Computed values

formula & space group & system & theory & remark & result & experiment \\
\hline
NaLiC2 & P4/nmm & - & a learned potential, harmonic, on a structure that the potential relaxed and DFT didn't & - & lowest optical phonon at Γ (negative if imaginary) by a learned potential -99 cm⁻¹; highest phonon at Γ without the LO shift by a learned potential 1902 cm⁻¹; lowest phonon among the waves that double the cell (negative if imaginary) by a learned potential -115 cm⁻¹; most imaginary phonon (negative, or 0 if there is none) by a learned potential -115 cm⁻¹; top of the phonon spectrum by a learned potential 1903 cm⁻¹ & - \\
orthorhombic V3BN & Cmcm & - & r2SCAN & - & volume 9.8 Å³ per atom & - \\
cubic intermetallic TiReAl2 & Fm-3m & - & r2SCAN & - & density 8.09 g/cm³; cohesive energy 5.10 eV/atom; states at Fermi level 0.544 per eV per atom & - \\
antiferroelectric lead zirconate & - & - & r2SCANh & with spin-orbit coupling & energy above competing phases 55 meV/atom & - \\
triclinic vanadium tungsten oxide (VWO4) & P-1 & - & r2SCAN+U & - & calculated least direct gap 1.14 eV & - \\
hexagonal titanium tantalum germanide (Ti3Ta2Ge3) & P63/mcm & - & r2SCAN & - & density 9.01 g/cm³; energy above competing phases 33 meV/atom; cohesive energy 5.78 eV/atom; states at Fermi level 0.65 per eV per atom & - \\
monoclinic strontium osmium rhodium boride (SrOs3RhB4) & P2 & (001) slab & r2SCAN & - & work function 3.06 eV & - \\
SrMg5 & P6/mmm & - & r2SCAN & - & calculated band gap 0.00 eV & - \\
Ta3Sb & Pm-3n & - & PBEsol & - & shear modulus 92 GPa; Young's modulus 240 GPa & - \\
tetragonal strontium niobium oxide (Sr2NbO4) & I4/mmm & - & PBEsol & - & volume 14.3 Å³ per atom & - \\
KMo3Te3 & P63/m & - & r2SCAN & - & density 6.15 g/cm³; energy above competing phases -68 meV/atom; cohesive energy 4.10 eV/atom; states at Fermi level 0.12 per eV per atom & - \\
trigonal hafnium tungsten oxide (HfW3O8) & P3m1 & temperature: 300, mass of: Hf, mass: 28.0 & Boltzmann equation in r2SCAN, with Hf's mass set to 28 & - & share of the lattice thermal conductivity that is tunnelling between modes at 300 K by the Boltzmann equation in r2SCAN, with one element's mass changed 1.09 %; share of the heat-carrying phonons' scattering that is by four-phonon collisions at 300 K by the Boltzmann equation in r2SCAN, with one element's mass changed 1.8 %; free path beyond which half of the heat is carried at 300 K by the Boltzmann equation in r2SCAN, with one element's mass changed 122.6 nm; lattice thermal conductivity along a at 300 K by the Boltzmann equation in r2SCAN, with one element's mass changed 22.73 W/(m K); lattice thermal conductivity along b at 300 K by the Boltzmann equation in r2SCAN, with one element's mass changed 22.73 W/(m K); lattice thermal conductivity along c at 300 K by the Boltzmann equation in r2SCAN, with one element's mass changed 14.19 W/(m K) & - \\
tetragonal NbO2 (niobium dioxide) & I41/amd & - & r2SCAN & - & bulk modulus 201 GPa & NbO2 (I41/a): bulk modulus 235 GPa \\
monoclinic La2BiV2O12P & C2/c & - & HSE06 & - & calculated band gap 4.10 eV & - \\
PbMnO3 & R3m & - & r2SCAN+U & - & volume 12.4 Å³ per atom & - \\
monoclinic gadolinium copper titanium oxide (Gd2CuTiO6) & P21/c & - & r2SCAN+U & - & shear modulus 80 GPa; Young's modulus 207 GPa & - \\
NaFePtO4 & P21/c & - & r2SCAN+U & - & net moment 0.00 μB per atom & - \\
orthorhombic barium dysprosium gold selenide (BaDyAuSe3) & Cmcm & - & r2SCAN+rVV10 & 4f levels left out & calculated band gap 1.47 eV & - \\
monoclinic calcium yttrium carbide (Ca3Y2C10) & C2/m & (31-2) slab & r2SCAN & - & work function 2.68 eV & - \\
orthorhombic SmHfZr4GeNbO16 & P2221 & temperature: 300 & Boltzmann equation in r2SCAN & - & mean width of the phonons, as a share of their frequency, at 300 K by the Boltzmann equation in r2SCAN 3.76 %; share of the lattice thermal conductivity that is tunnelling between modes at 300 K by the Boltzmann equation in r2SCAN 54.12 % & - \\
rhombohedral InNa2SbS4 & R-3m & - & r2SCANh & - & net moment 0.00 μB per atom & - \\
cubic intermetallic NbRu4Ga3 & Im-3m & - & r2SCAN & - & shear modulus 102 GPa; Young's modulus 267 GPa & - \\
cubic intermetallic LiNbIrGa & F-43m & - & r2SCAN+rVV10 & - & calculated band gap 0.62 eV & - \\
rhombohedral Hf6Al6Ga6ScLa6Ca6SbO48 & R-3 & (11-20) slab & r2SCAN & - & surface energy 1.52 J/m² & - \\
orthorhombic Hf(CN2)2 (hafnium carbodiimide) & Pnnm & - & HSE06 & - & calculated least direct gap 3.52 eV & - \\
NiTiGe half-Heusler & - & temperature: 300, mass of: Ge, mass: 118.7 & Boltzmann equation in PET-MAD, on a structure that the potential relaxed and DFT didn't, with Ge's mass set to 118.7 & - & share of the lattice thermal conductivity that is tunnelling between modes at 300 K by the Boltzmann equation in a learned potential, with one element's mass changed 0.24 %; share of the heat-carrying phonons' scattering that is by four-phonon collisions at 300 K by the Boltzmann equation in a learned potential, with one element's mass changed 2.7 %; free path beyond which half of the heat is carried at 300 K by the Boltzmann equation in a learned potential, with one element's mass changed 70.8 nm; lattice thermal conductivity along a at 300 K by the Boltzmann equation in a learned potential, with one element's mass changed 20.85 W/(m K); lattice thermal conductivity along b at 300 K by the Boltzmann equation in a learned potential, with one element's mass changed 20.85 W/(m K); lattice thermal conductivity along c at 300 K by the Boltzmann equation in a learned potential, with one element's mass changed 20.85 W/(m K) & - \\
orthorhombic tantalum vanadium boride (TaVB2) & Amm2 & spin-orbit: if heavy & Eliashberg theory (on r2SCAN's linear response, with PBEsol's spin-orbit correction) & - & superconducting temperature by isotropic Eliashberg theory in r2SCAN, with any correction for spin-orbit coupling 0.0 K; superconducting temperature by anisotropic Eliashberg theory in r2SCAN, with any correction for spin-orbit coupling 0.0 K; electron-phonon coupling λ 0.22; logarithmic mean energy of the phonons that couple 35.8 meV; Sommerfeld coefficient γ in r2SCAN, with any correction for spin-orbit coupling 2.89 mJ/(mol K²); product of λ and the phonons' mean square energy in r2SCAN, with any correction for spin-orbit coupling 439 meV² & - \\
P4O6Se & P21/c & - & r2SCAN+rVV10 & - & net moment 0.00 μB per atom & - \\
orthorhombic magnesium iron aluminum oxide (MgFeAlO4) & Imma & - & r2SCAN+U & - & calculated least direct gap 3.15 eV & - \\
hexagonal ZrCl2 (zirconium dichloride) & P63/mmc & temperature: 300 & Boltzmann equation in PET-MAD, on a structure that the potential relaxed and DFT didn't & - & share of the lattice thermal conductivity that is tunnelling between modes at 300 K by the Boltzmann equation in a learned potential 0.00 %; share of the heat-carrying phonons' scattering that is by four-phonon collisions at 300 K by the Boltzmann equation in a learned potential 5.0 %; free path beyond which half of the heat is carried at 300 K by the Boltzmann equation in a learned potential 71.9 nm; lattice thermal conductivity along a at 300 K by the Boltzmann equation in a learned potential 34.30 W/(m K); lattice thermal conductivity along b at 300 K by the Boltzmann equation in a learned potential 34.30 W/(m K); lattice thermal conductivity along c at 300 K by the Boltzmann equation in a learned potential 0.93 W/(m K) & - \\
monoclinic ThCe3SrBa2RaAs8 & C2/m & - & r2SCAN+rVV10 & - & energy of formation -1.48 eV per atom & - \\
tetragonal GaAg2BTe4 & I-4 & - & r2SCAN & - & density 6.10 g/cm³; energy above competing phases 92 meV/atom; cohesive energy 3.08 eV/atom & - \\